1. Y2Ir2Ga [Immm]: LDA DOS near EF (about ±0.2 eV) 0.562 states/eV per atom
2. Sc3MoRu4 [P4/mmm]: SevenNet-0 (machine-learned potential) modulus of rigidity (Hill average) 42.64 GPa, VRH-averaged elastic modulus E 118.6 GPa, C11 243.8 GPa, C12 152.3 GPa, C13 150.3 GPa, C33 242.6 GPa
3. CaMgS2 [P4/mmm]: LDA electron effective mass m* 0.33 m0
4. Ni2CuIn [P4/mmm]: r²SCAN+rVV10 enthalpy of formation -0.07 eV/atom
5. Y4Ru3In [P4/mmm], constrained to the Sc4Ru3In lattice: HSE12s DOS near EF (about ±0.2 eV) 0.381 states/eV per atom
6. Ta5V [P4/mmm], uniaxial strain ε = +1.5% along [110]: r²SCAN+D3(BJ)-ATM DOS near EF (about ±0.2 eV) 1.395 states/eV per atom, strain energy Es 1.766 meV/atom, uniaxial stress (tension positive) 2.136 GPa
7. Ag2CdGeS3Se [Cm]: PBEsol (remark: without LO-TO splitting) top zone-centre optical mode 360 cm^-1
8. RhPdZnAl [P4mm], uniaxial ε_[110] = +3%, ε⊥ = 0: r²SCAN theoretical energy band gap 0.00 eV
9. Ge2NiCl6 [P-3]: r²SCAN+rVV10 enthalpy of formation -0.96 eV/atom
10. LiGaTe2 (lithium gallium telluride) [R-3m]: PBEsol C13 19.55 GPa, C33 54.53 GPa, C44 23.22 GPa, Drude plasma energy ħω_p averaged over directions 3.245 eV, ħω_p,ab 3.701 eV, bare c-axis plasma frequency ωp,c 2.048 eV
11. PdNi2Tl [P4/mmm]: MACE-MPA-0 (machine-learned potential) enthalpy of formation 0.10 eV/atom
12. Cd2TaAlB8 [P6/mmm]: PBEsol volume per atom 10.0 Å³/atom